r²SCAN+rVV10 gives the band of the bend of OH bonded to Si (mixed with the bend of OH bonded to B; one mode per cell) at the reacting site after the step B-O-H* + Hf(NMe2)4 → B-O-Hf(NMe2)3* + HNMe2 (earlier: BCl3 binds at O-H and loses Cl as HCl, then H2O replaces the grafted group's Cl with OH, releasing HCl (twice)) on hydroxylated (101) face of α-cristobalite SiO2 with 4.9 OH nm⁻² present as single silanols (1.6 nm² cell) (remark: the product may have lower forms) a share of the named motion in the band of 50 %.